Calculations on MnFe2Pt3Ni6 (Pmm2) (+3.6% biaxial strain in the (100) plane) with AM05 yield a density of states within about 0.4 eV of the Fermi energy of 0.879 states/eV per atom, a spin polarization P close to the Fermi level of -36.39 % and a largest on-site spin moment of 3.447 Bohr magnetons.

With rev-vdW-DF2, we obtain for WNbSe$_{2}$Te$_{2}$ (P3m1) a mean atomic volume of 23.7 Å³ per atom.